Computed values

formula, system, method, remark, r(O-H) [angstrom], minimum adsorbate–substrate bond length d(O–Hf) [angstrom], max. O-Hf bond length (adsorbate-substrate) [angstrom], height h above the top non-H atom of the adsorbate-free slab [angstrom]
aminated (001)-oriented monoclinic HfO2 with surface densities of 3.8 nm⁻² for bridging NH2 and 3.8 nm⁻² for bridging OH, "O atom (in OH; bonded to H, and to 2 Hf of the surface) of reacted H2O (split into OH (on Hf) and H (on N)), θ = 0.95 nm⁻²", r2SCAN+rVV10, "the surface is metastable, as it has a lower form; other products may be lower", 0.96, 2.15, 2.21, -0.1